First-principles data

We ran GGA-PBEsol on the (112) surface of TaFeGe (Pnma) (no spin) and found that its E$_{surf}$ is 2.23 J m⁻².

We ran r²SCAN on the (0 0 1) facet of LaIn$_3$Al$_8$Sb$_{12}$ (P1) and found that its E$_{surf}$ is 0.54 J m⁻².

We ran HSE on orthoferrite TbFeO$_3$ (remark: 4f moments left out) and found that its magnetization M is 0.00 Bohr magnetons per atom.

When CsSc$_2$Br$_6$ (C2/m) is calculated with r2SCAN+rVV10, the cell volume per atom is 36.8 Å³/atom.

When the (001) surface of Cu16Cd7CrSn8Te16S16 (Fmm2) is calculated with r2SCAN+rVV10, the E$_{surf}$ is 0.51 J m⁻².

When SrAl12 (I4/mmm) is calculated with r²SCAN, the adsorption energy E$_{ads}$ of O at the r2SCAN level is -2.011 eV.

We ran the study of doping limits (r2SCAN, against HSE06's band edges) on MgSc$_2$Te$_4$ (C2/m) and found that its Fermi-level limit for hole doping, measured upward from the top of the valence band is 0.26 eV, its CBM energy minus n-type Fermi-level pinning energy is 0.10 eV and its doping limit (lesser of n-type and p-type) is 0.10 eV.

When La2BiN (P4/nmm) is calculated with r2SCAN+rVV10, the cell volume per atom is 27.5 Å³/atom.

When Cu$_6$Zn$_3$Sn$_3$Se$_4$S$_8$ (Cm) is calculated with the study of doping limits (r2SCAN, against HSE06's band edges), the CBM energy minus n-type Fermi-level pinning energy is 0.38 eV, the Fermi-level limit for hole doping, measured upward from the top of the valence band is 0.06 eV and the larger of the doping-limit offsets E$_C$ − E$_{lim}$(n) and E$_{lim}$(p) − E$_V$ is 0.38 eV.

We ran BEEF-vdW on TiPt$_6$Ga (P4/mmm) and found that its E$_f$ is -0.65 eV per atom.

When La$_7$Ni$_3$ (P6$_3$mc) is calculated with r²SCAN, the G-modulus is 6 GPa and the E is 17 GPa.

We ran r²SCAN on the (10$\bar{1}$2) facet of Sc$_5$Si$_3$ (P6$_3$/mcm) and found that its E$_{surf}$ is 1.41 J m⁻².